Simulation summary

With transition-state theory with Eckart tunneling on PBE0-D3(BJ)//ωB97X-D3(BJ), we obtain for the gas-phase oxidative addition Ru(dmbd)(CO)2 + CH3CH2I → Ru(C2H5)(dmbd)I(CO)2 (dmbd: 2,3-dimethylbutadiene) (remark: the same calculation in ωB97M-V missed its lab check on rates; may be far slower at low pressure; backside and radical paths weren't searched) a log10 k at 100 °C (high-pressure limit, k in cm³ molecule⁻¹ s⁻¹) of -23.2, a log10 k at 200 °C (high-pressure limit, k in cm³ molecule⁻¹ s⁻¹) of -21.7, a log10 k at 300 °C (high-pressure limit, k in cm³ molecule⁻¹ s⁻¹) of -20.7 and a log10 k at 400 °C (high-pressure limit, k in cm³ molecule⁻¹ s⁻¹) of -20.0.
With transition-state theory on r2SCAN+rVV10, we obtain for the reaction [C4H7O]* + Hf(NMe2)4 → NMe2* + [C4H7O]Hf(NMe2)3* (Hf(NMe2)4 = tetrakis(dimethylamido)hafnium) at a full inhibitor layer of butanal (bound by butanal → C4H7O* + H*; 3.8 per nm²), less one molecule per cell, on bare C54 TiSi2(001) surface (1.57 nm² cell, gas at 10 Pa) (remark: not checked against measurements; an unconfirmed saddle; the product can fall back, so it assumes a further step that takes 1 s; the slab has a lower form; with estimated vibrations) a common logarithm of the net per-site reaction rate in s⁻¹ at 150 °C, competition from other reactions ignored of -15.3, a common logarithm of the net per-site reaction rate in s⁻¹ at 250 °C, competition from other reactions ignored of -16.0 and a common logarithm of the net per-site reaction rate in s⁻¹ at 350 °C, competition from other reactions ignored of -16.4.
Calculations on Al-substituted anatase TiO2 with 4 Al on the Ti sublattice and 2 vacancies on the O sublattice per 16 f.u. (lowest arrangement found, stress-free, space group P-1, the ideal anatase cell's axes a ≤ b) with PBEsol on r2SCAN+rVV10 geometries (remark: not checked against measurements; a lower form of the anatase cell exists) yield a ⟨Z*aa⟩ of O of -2.65 e, a bb component of the Born effective charge tensor averaged over O sites of -2.48 e and an average c-axis Born charge of oxygen of -2.48 e.
With RPBE//rev-vdW-DF2, we obtain for the reaction Al(Me-amd)* → Al* + Me-amd* on Rh(111) (Me-amd: N,N'-dimethylacetamidinate) a transition-state energy relative to the adsorbed reactant of 1.63 eV.